- antiperovskite Co3SnC: r2SCAN+DMFT at 600 K with a fixed double counting (remark: with mostly assumed scattering) paramagnetic DMFT electronic thermal conductivity at 600 K 16.8 W/m·K
- DyZr3Ir2 in Pmc21, No. 26: r2SCAN+DMFT at 600 K with a fixed double counting (remark: with mostly assumed scattering) paramagnetic DMFT electronic thermal conductivity at 600 K 19.2 W/m·K
- Co2ZnGe in Fm-3m: r2SCAN+DMFT at 600 K with a fixed double counting (remark: with mostly assumed scattering) paramagnetic DMFT electronic thermal conductivity at 600 K 38.0 W/m·K
- Nd2CoN3 in Immm, No. 71, j: 0.2, double counting: fixed, bands: r2scan, kelvin: 600: r2SCAN+DMFT at 600 K with J = 0.2 eV and a fixed double counting (remark: with mostly assumed scattering) paramagnetic DMFT electronic thermal conductivity at 600 K 13.4 W/m·K
- LiCo6Ge6 in P6/mmm, No. 191: r2SCAN+DMFT at 600 K with a fixed double counting (remark: with mostly assumed scattering) paramagnetic DMFT electronic thermal conductivity at 600 K 35.1 W/m·K
- L21 Co2VAl, j: 0.2, double counting: fixed, bands: r2scan, kelvin: 600: r2SCAN+DMFT at 600 K with J = 0.2 eV and a fixed double counting (remark: with mostly assumed scattering) paramagnetic DMFT electronic thermal conductivity at 600 K 16.5 W/m·K
- Sc6Co5 in Immm, No. 71: r2SCAN+DMFT at 600 K with a fixed double counting (remark: with mostly assumed scattering) paramagnetic DMFT electronic thermal conductivity at 600 K 24.4 W/m·K
- Co9Si4B2 in I-42m: r2SCAN+DMFT at 600 K with a fixed double counting (remark: with mostly assumed scattering) paramagnetic DMFT electronic thermal conductivity at 600 K 15.7 W/m·K
- Ti4MoCo3 in P4/mmm, No. 123, double counting: fixed, bands: r2scan, kelvin: 600: r2SCAN+DMFT at 600 K with a fixed double counting (remark: with mostly assumed scattering) paramagnetic DMFT electronic thermal conductivity at 600 K 25.7 W/m·K
- O3-NaTiO2 in R-3m: r2SCAN+DMFT at 600 K (remark: with mostly assumed scattering) paramagnetic DMFT electronic thermal conductivity at 600 K 11.6 W/m·K
- Ti3TaCo8 in R3m, No. 160: r2SCAN+DMFT at 600 K with a fixed double counting (remark: with mostly assumed scattering) paramagnetic DMFT electronic thermal conductivity at 600 K 25.1 W/m·K
- Nb4N5 in I4/m, No. 87: r2SCAN+DMFT at 600 K (remark: with mostly assumed scattering) paramagnetic DMFT electronic thermal conductivity at 600 K 46.7 W/m·K
- LiTi3O6 in Cm, No. 8, double counting: fixed, bands: r2scan, kelvin: 600: r2SCAN+DMFT at 600 K with a fixed double counting (remark: with mostly assumed scattering) paramagnetic DMFT electronic thermal conductivity at 600 K 2.6 W/m·K
- Re3Ni4 in I4/mmm, No. 139: r2SCAN+DMFT at 600 K with a fixed double counting (remark: with mostly assumed scattering) paramagnetic DMFT electronic thermal conductivity at 600 K 82.9 W/m·K
- SrIr2O6 in P-31m, No. 162: r2SCAN+DMFT at 600 K (remark: with mostly assumed scattering) paramagnetic DMFT electronic thermal conductivity at 600 K 2.9 W/m·K